DFT results

| crystal | symmetry | system | theory | remark | result |
|---|---|---|---|---|---|
| TiReS2Se2 | P-6m2 | - | PBEsol | - | average DOS within approximately ±0.2 eV of the Fermi level 0.568 states/eV per atom |
| BaNiOSe | Cmcm | +1% uniaxial strain along [100] | PBE | - | calculated band gap 0.00 eV |
| CoCu | P3m1 | on the lattice of CoAl | PBEsol | - | average DOS within approximately ±0.2 eV of the Fermi level 0.681 states/eV per atom; ⟨vF⟩ 3.956 10⁵ m/s; electron spin polarization in an energy window around EF -50.25 %; largest single-site spin moment (m_max) 1.731 Bohr magnetons; free-carrier plasma energy averaged over all directions 6.000 eV; ωp (basal plane) 6.274 eV |
| MoAg | R-3m | - | MACE-MPA-0 (machine-learned potential) | - | volume 16.5 Å³ per atom |
| MnZn3 | P4/mmm | -0.8% biaxial strain in the (001) plane | PBEsol | - | calculated band gap 0.00 eV |
| FeB-type YNi | Pnma | at 5 GPa | PBEsol | - | longest center-to-vertex distance in the Y coordination polyhedron 2.822 Å; volume strain εV -5.353 % |
| GeSi2N4 | Cc | -2% uniaxial strain along [001] | PBEsol | - | longest center-to-vertex distance in the N coordination polyhedron 1.847 Å; average transverse strain 0.384 % |
| GaBAs2 | P-4m2 | - | PBE | - | volume 18.5 Å³ per atom |
| TiReS4 | P-6m2 | at 6 GPa | LDA | - | average DOS within approximately ±0.2 eV of the Fermi level 0.756 states/eV per atom |
| RuRh2Co3 | P3m1 | - | PBE | - | ΔHf 0.08 eV/atom |
| Mg2SnSiN4 | I-4 | - | PET-OMAD-S+D3(BJ) (machine-learned potential) | - | Hill shear modulus 63.46 GPa; VRH Young's modulus 167.4 GPa; C11 223.4 GPa; C12 103.4 GPa; C13 140.0 GPa; C33 173.8 GPa |
| Lu3InN4 | I4/mmm | - | PBEsol | without LO-TO splitting | highest Γ-point phonon frequency 480 cm^-1 |
| TiHfO4 | Cmmm | +1.6% biaxial strain in the (001) plane, other dimensions held | SevenNet-l3i5 (machine-learned potential) | - | elastic strain energy 7.998 meV per atom; average in-plane stress (tensile positive) 6.553 GPa |
| Mg2C | Fm-3m | - | PBEsol | without LO-TO splitting | highest Γ-point phonon frequency 405 cm^-1 |
| GaAlPSb | R3m | - | PBEsol | - | a-axis lattice constant 4.089 Å; length of lattice vector c 20.15 Å; calculated density 4.259 g/cm3; avg. NN distance rNN 2.437 Å |
| LaYO3 | P3m1 | - | GW (G0W0@PBE) | - | calculated band gap 5.69 eV |